| crystal | space group | system | method | remark | result |
|---|---|---|---|---|---|
| non-crystalline In-Ga oxide of metal composition In:Ga = 3:1 | - | O atom (neighbours In at 2.00 Å (which has 5 O), In at 2.03 Å (5 O), In at 2.24 Å (6 O), In at 2.62 Å (6 O); 2.72 Å from the defect) at an O vacancy holding one H (charge +1; as H on metal; the missing O was bonded to 3 In; nearest metals In at 2.0 Å, In at 2.1 Å, In at 2.2 Å, In at 3.7 Å and In at 3.7 Å) | LAK on r2SCAN geometries | such values missed their lab check; a learned potential made the glass | ¹⁷O NMR quadrupolar coupling parameter C_Q 3.84 MHz; asymmetry parameter η of the electric field gradient tensor 0.17 |
| low-density amorphous InGaZnO4 (4.75 g/cm³) | - | O atom (of a hydroxyl; neighbours In at 2.23 Å (which has 5 O), In at 2.26 Å (5 O), Zn at 2.37 Å (4 O); H at 0.966 Å; 0.97 Å from the defect) at interstitial H (charge +1; as a hydroxyl; nearest metals In at 2.7 Å, In at 2.8 Å, Zn at 2.9 Å, In at 3.2 Å and In at 3.6 Å) | LAK ΔSCF on r2SCAN geometries | a learned potential made the glass; includes a lasting rearrangement of the glass; without the cell's charged background, about 0.2 eV higher per unit of positive charge | EB(O 1s) − ⟨EB(O 1s, defect-free film)⟩ 2.06 eV |
| amorphous 1:2:1 indium-gallium-zinc oxide | - | O atom (bonded to 1 In, 2 Ga and 1 Zn; 2.80 Å from the defect) at interstitial H (charge -1; as H on metal; nearest metals Ga at 1.6 Å, Zn at 2.1 Å, Ga at 2.7 Å, Ga at 3.1 Å and Ga at 3.2 Å) | HSE06 on r2SCAN geometries | such values missed their lab check; a learned potential made the glass; usually not the lowest form at this charge; includes a lasting rearrangement of the glass | ¹⁷O NMR quadrupolar coupling parameter C_Q -2.65 MHz |
| Si0.5Ge0.5(100)-(2×1), with one Cl on each dimer atom | - | etch step (*Ge)2GeCl2 + HCl(g) → (*Ge)GeCl3 + *GeH (HCl breaking the Ge-Ge back bond; once the site has reacted with 1 Cl2), at a site where one Ge atom starts bonded to Cl at 2.14, Cl at 2.25, Ge at 2.43, Ge at 2.53 Å, 1.22 nm² cell | transition-state theory on HSE06-D3(BJ)//r2SCAN+rVV10 with a CCSD(T) cluster correction | r2SCAN+rVV10 missed its lab check on barriers; includes the strain of a crowded layer; one random arrangement of the alloy | log10 of the rate per empty site in s⁻¹ for gas-phase reactant at 1 Torr crossing the barrier at 25 °C -19.4; log10 of the rate per empty site in s⁻¹ for gas-phase reactant at 1 Torr crossing the barrier at 250 °C -9.6; log10 of the rate per empty site in s⁻¹ for gas-phase reactant at 1 Torr crossing the barrier at 600 °C -4.2; log10 k_ads→TS (s⁻¹) at 25 °C, adsorbed state as reactant -13.9; log10 k_ads→TS (s⁻¹) at 250 °C, adsorbed state as reactant -2.7 |
| clean W(110) single-crystal surface | - | ordered monolayer of the phosphonic acid C4H11O3P (R-PO(OH)2 → RPO3* + H2, R = butyl), surface density 3.54 molecules per nm², 1 in each cell | optB88-vdW on rev-vdW-DF2 geometries | this kind of calculation missed its lab check; such changes were mostly too negative; noisy by about 0.05 eV | WF shift vs. uncoated substrate -1.50 eV |
| S at the asymmetric 82° grain boundary (-1 3 -2)/(-1 0 1) in C54 TiSi2 | - | lowest arrangement found, 4.97 solute atoms per nm², with a the shortest axis and c the longest | r2SCAN meta-GGA | the solute changed the boundary's structure; a lower structure may exist | shortest S–Si interatomic distance 2.21 angstrom; average Voronoi volume per S solute atom 16.8 Å³ |
| bixbyite indium sesquioxide | Ia-3, no. 206 | point defect Al_In, lowest formation energy configuration for each q | r2SCAN meta-GGA | not checked against measurements | relaxation volume ΔV_rel of the +1 charge state, Fermi energy at the valence band edge -10.1 Å³; relaxation volume in charge state +1 with the Fermi level at the conduction band minimum -4.7 Å³ |
| amorphous Si3N4 with 4.3 NH2 and 4.3 NH per nm² | - | RuO4 adsorbed on a full inhibitor layer of acetylacetone (enol) (bound by Hacac + NH2* → C5H7O2* + NH3; 3.4 per nm²), less one molecule per cell,, 1.16 nm² cell, gas at 10 Pa | transition-state theory on rev-vdW-DF2//r2SCAN+rVV10 | not checked against measurements; one patch of a glass that a learned potential made; the slab has a lower form; with estimated vibrations | log10 of the equilibrium site occupancy (fraction of sites) by the intact molecule at 250 °C, neglecting reactions -7.6 |
| clean (111) facet of Cu | - | inhibitor layer of butylphosphonic acid (bound by BuPO3H2 → PC4H10O3* + ½ H2), surface cell area 1.48 nm² | RPBE//r2SCAN+rVV10 | r2SCAN+rVV10 missed its lab check on layers' densities and losses | saturation coverage, until sites run out or further molecules gain over 1.0 eV less than the first 4.7 molecules per nm² |
| adsorbed CH2CHC on Ir(211) | - | - | RPBE//rev-vdW-DF2 | the same calculation in rev-vdW-DF2 missed its lab check | formation energy referenced to gas-phase CH4 and H2 3.14 eV |
| gaseous Zr(NEt2) | - | name: (diethylamido)zirconium | ωB97M-V//ωB97X-D3(BJ) | a ground state's spin is unsure | 2S+1 (ground state) 2 |
| amorphous SiO2 with a surface OH density of 4.1 nm⁻² | - | etch step (*O)3SiF + COF2(g) → (*O)2SiF2 + *OCOF (COF2 breaking the Si-O back bond), attack on the 1.63 Å bond of the Si with pre-reaction bonds to F (1.58 Å) and O (1.60, 1.61, 1.63 Å), in a cell of 1.45 nm² | r2SCAN+rVV10 | one patch of a glass that a learned potential made; one site of one small amorphous model; the reference surface relaxed to a lower form; the surface is metastable, as it has a lower form | out-of-plane dipole change per cell with the reaction products still adsorbed (relative to the surface before reaction, positive outwards) -0.09 e Å |
| CoSi2 (cobalt disilicide) | Fm-3m, no. 225 | point defect V_Co | PBEsol + dilute-defect thermodynamics | the same calculation in r2SCAN missed its lab check on diffusion in compounds | effective formation energy at 300 °C in the stoichiometric crystal 0.72 eV; E_f^eff (300 °C, 0.2 at.% excess Co) 1.31 eV; E_f^eff (300 °C, 0.2 at.% excess Si) 0.38 eV |
| e + OsF6 → F + OsF5+ + 2e (dissociative ionization, gas phase) | - | - | r2SCAN-D4//ωB97X-D3(BJ) | not checked against measurements | thermochemical threshold Eth(0 K) 14.69 eV |
| ZnEt2 adsorbed on Ge(100)-(2×1), with one OH and one H on each dimer, and every OH on the same side of the row | - | coverage 0.78 per nm², intact | ωB97M-V//r2SCAN+rVV10 | not checked against measurements; at best metastable, as a reacted form is lower in r2SCAN+rVV10 | adsorption energy, negative when adsorption is favourable -0.78 eV |
| reaction CoCp2* + H* → Co(Cp)* + CpH* on Al/Co-terminated CoAl(110) | - | - | harmonic transition-state theory on rev-vdW-DF2 | this method missed its lab check on barriers; the path may rise further; a lower path, on which other bonds change too, may exist; only an estimate, as no saddle converged | log10(k_rev/s⁻¹) at 300 °C, per site at unit coverages -10.8 |
| germanium dangling bond with two Si back-bonds and one Ge back-bond near the SiO2/Si0.5Ge0.5(001) interface, Si0.5Ge0.5 relaxed | - | 1.4 Å into the Si0.5Ge0.5 from interface 1, total charge 0, reaction: Ge• + H2 → Ge-H + H | LC-ωPBE + transition-state theory with a kT/h prefactor | one path at one site in one model; the released atom ends up bonded, not free; an end point may not be fully relaxed; the same calculation in HSE06 missed its lab check | log10 of the ZPE-corrected forward rate constant in s⁻¹ at 125 °C -1.1; log10 of the ZPE-corrected forward rate constant in s⁻¹ at 400 °C 4.8; log10(k_reverse [s⁻¹]) at 125 °C, incl. ZPE 3.5; log10(k_reverse [s⁻¹]) at 400 °C, incl. ZPE 7.6 |
| Y2Si2O7 with an amorphous structure | - | reaction Y-O + H2O → Y-OH + H-O of one molecule with one Y-O bond, at one 2.39 Å bond picked for a low transition state, with the attacked Y bonded to 8 O, and the leaving O to 1 Si and 2 Y at angles of 92° and 112° to the bond, in the product | r2SCAN+rVV10 | a learned potential made the glass; other bonds change too; the molecule falls apart with no barrier | Bader charge on Y at the site of attack 2.29 e; net Bader charge on the departing O -1.52 e; QTAIM charge of the molecule's O atom -1.38 e; net Bader charge on the transferring H 0.67 e |
| Al,Ge-codoped polar orthorhombic (Pca2_1) ZrO2 with Al on 12.5% and Ge on 6.25% of the cation sites and compensating vacancies on 3.12% of the O sites | - | σ = 0, single SQS configuration, Zr26Al4Ge2O62 | r2SCAN meta-GGA | not checked against measurements; the polar phase is strongly distorted | mean electronic dielectric constant 4.67 |
| amorphous HfO2 with 6.7 OH groups/nm² | - | As atom (bonded to 3 H, and to Hf of the surface) of intact adsorbed AsH3, surface coverage 0.84 nm⁻² | PBEsol ΔSCF on r2SCAN+rVV10 geometries | its lab check passed, but had no case like this; one small patch, and a learned potential made the glass; its calibration, in a metal, may not carry over | As 3d5/2 XPS binding energy referred to the vacuum level of the surface before adsorption and calibrated to a single measured peak 47.62 eV |
| amorphous TiO2 with 4.1 OH/nm² | - | tricarbonyl(trimethylenemethane)ruthenium adsorbed on a full inhibitor layer of pyridine (bound by pyridine + H* → C5H6N*; 1.4 per nm²), less one molecule per cell,, supercell area 1.46 nm², p_gas = 10 Pa | transition-state theory on r2SCAN+rVV10 | not checked against measurements; one patch of a glass that a learned potential made; with estimated vibrations | log10 of the equilibrium site occupancy (fraction of sites) by the intact molecule at 250 °C, neglecting reactions -7.9 |
| non-crystalline In-Ga oxide of metal composition In:Ga = 1:1 | - | In atom (bonded to 5 O; to 6 O without the defect; 2.60 Å from the defect) at interstitial H (charge +1; as a hydroxyl; nearest metals Ga at 2.4 Å, In at 2.6 Å, In at 2.6 Å, In at 2.9 Å and In at 3.2 Å) | LAK on r2SCAN geometries | such values missed their lab check, which had only other elements; a learned potential made the glass | ¹¹⁵In NQCC (C_Q) 343 MHz |
| sinoite (disilicon dinitride oxide) | - | point defect Zn_Si, lowest formation energy configuration for each q | HSE06 hybrid DFT | not checked against measurements | lowest principal value of the force dipole tensor at defect charge q = -2, Fermi level at the top of the valence band (positive when it dilates the crystal) 9.0 eV; intermediate principal double-force moment of the defect (elastic dipole, positive = expansive), charge -2, Fermi level at the top of the valence band 13.8 eV; largest principal value of the elastic dipole tensor in charge state -2 with the Fermi level at the VBM (positive for lattice expansion) 17.7 eV |
| crystalline ZnCl2 | Pna21 | etch reaction ZnCl2(s) + 2 HCOOH(g) → Zn(HCOO)2(g) + 2 HCl(g) | r2SCAN+rVV10 | - | overall energy of reaction per atom etched 2.41 eV |
| reaction Ru(cymene)(chd)* + O* → Ru(cyclo[C(CH(CH2)(CH3))CHCHC(CH3)CHCH])(chd)* + OH* on Ru(10-15) | - | chd: 1,3-cyclohexadiene, cymene: p-cymene | optB88-vdW//rev-vdW-DF2 | this method puts whole depositions too far uphill | ΔrE for separately adsorbed species 0.54 eV |
| an N dangling bond (backed by three Ga) with added H near the interface of SiO2 on GaN(1-100) | - | 0.9 Å into the GaN from interface 2 | r2SCAN meta-GGA | one site in one model; a lower structure may be missing; not checked against measurements | binding energy (positive if bound) relative to interstitial H 5.7 Å into the GaN (Fermi level at the VBM of GaN) 2.53 eV; binding energy (positive if bound) relative to interstitial H 5.7 Å into the GaN (Fermi level at mid-gap of GaN) 3.46 eV; binding energy (positive if bound) relative to interstitial H 5.7 Å into the GaN (Fermi level at the CBM of GaN) 3.08 eV |
| gas-phase reaction CH3OH → CH3 + OH | - | - | optB88-vdW//PBE0-D3(BJ) | - | ΔH_rxn at 298 K 384.0 kJ mol⁻¹ |
| zinc-blende AlAs | F-43m | Li on Al's site, charge -2, no free-carrier scattering, 1e20 defects/cm³ | r2SCAN + T-matrix and Boltzmann transport | this method missed its lab check on dopants that give free carriers; the defect's scattering is probably a little low; the change in the bonds probably reaches beyond the atoms calculated | 300 K lattice thermal conductivity with phonon MFPs boundary-limited to 20 nm 6.75 W/(m K); 300 K lattice thermal conductivity with phonon MFPs boundary-limited to 100 nm 13.9 W/(m K); 300 K lattice thermal conductivity with phonon MFPs boundary-limited to 1000 nm 25.6 W/(m K) |
| aqueous [CdCl(H2O)5]⁺ | - | octahedral, singlet | ωB97M-V/SMD//B3LYP-D4 with no outer waters | - | E_HOMO -10.147 eV; energy of the lowest unoccupied molecular orbital (which may be diffuse) 0.309 eV; continuum solvation energy -382.6 kJ mol⁻¹; dipole moment about the center of mass 13.63 D |
| cyclic fragment cyclo[CH2CH2CH2CH2CH2] on the Si-terminated PtSi(011) slab (cell axes b < a < c) | - | - | r2SCAN+rVV10//rev-vdW-DF2 | the same calculation in rev-vdW-DF2 missed its lab check on binding energies | adsorption Gibbs free energy ΔG_ads(T, p) at T = 200 °C and p = 10 Pa, harmonic approximation 0.67 eV; adsorption Gibbs free energy ΔG_ads(T, p) at T = 300 °C and p = 10 Pa, harmonic approximation 0.90 eV; adsorption Gibbs free energy ΔG_ads(T, p) at T = 400 °C and p = 10 Pa, harmonic approximation 1.13 eV |
| O vacancy with added 2 H near the interface of SiO2 on the polar faces of 4H-SiC | - | in a-SiO2 0.9 Å from interface 1, the Si-face 4H-SiC(0001)/a-SiO2 interface | TASK | one site in one model; a metastable level in HSE06; the passivant doesn't stay bonded at the defect; the same calculation in HSE06 missed its lab check | +4/+3 trap level above the valence band edge of 4H-SiC 0.12 eV; +2/+1 trap level above the valence band edge of 4H-SiC 1.95 eV |
| aqueous-phase hydrolysis of the Ge-Si linkage by water in the GeH2(OH)-SiH3 cluster representing SiGe | - | in neat water with 3 additional explicit waters, direct route without adduct formation | B3LYP-D4/C-PCM | this method missed its lab check; ωB97M-V's barriers for Ge and SiGe are far above those from measured etch rates | ΔG at 25 °C from the lower to the upper of the two points defining the ωB97M-V barrier 176.0 kJ mol⁻¹ |